DFT results

| Compound | Space group | System | Theory | Remark | Result |
|---|---|---|---|---|---|
| Cs4Mg2Cd2Sb3As | Fmm2 | - | r2SCAN | - | volume 36 A^3/atom |
| monoclinic HfZr2VSe8 (hafnium zirconium vanadium selenide) | P2/m | - | LDA | - | magnetization M 0.1 μB per atom |
| monoclinic Ba1 Ge8 Mg3 O20 | Pm | - | mBJ | - | effective mass of electrons 0.40 m0 |
| tetragonal Pd5PbAs (palladium lead arsenide) | P4/mmm | in the Pd5PbP lattice | WC | - | D(E) averaged from about 0.2 eV below to about 0.2 eV above EF 0.412 states/eV per atom |
| cubic intermetallic VRu3 | Pm-3m | - | HSE06 | doubtful: it includes the strain energy of another functional's geometry | E_form -0.1 eV atom⁻¹ |
| GeSe2 | Fdd2 | +1.8% shear strain between [100] and [010] | r2SCAN | - | mean nearest-neighbor separation 2.368 Å; distance from germanium to the closest atom in its first coordination shell 2.361 Å; longest Ge–neighbour distance in the first coordination sphere 2.382 Å |
| rhombohedral Pd4HgO8 (palladium mercury oxide) | R-3m | - | r2SCAN | - | volume 15 A^3/atom |
| Ru7PtNi2 | P3m1 | - | PET-OMat-S (machine-learned potential) | - | VRH shear modulus G 123.6 GPa; VRH Young's modulus 320.7 GPa; elastic constant C11 453.6 GPa; elastic constant C12 179.4 GPa; elastic constant C13 160.5 GPa; elastic constant C33 472.2 GPa |